r²SCAN+U shifted to the HSE06 gap run on CrSnMoO6 (P42nm) finished: n(E ⊥ c) at 589 nm = 2.57, refractive index along the c axis at 589 nm = 2.84
r²SCAN+rVV10 shifted to the HSE06 gap run on Sn3Na2Br8 (C2/m, #12) finished: refractive index nb at 589 nm = 2.25, index of refraction at 589 nm for light polarized 43° from the c-axis = 2.25, index of refraction at 589 nm along a principal axis tilted 44° from a = 2.27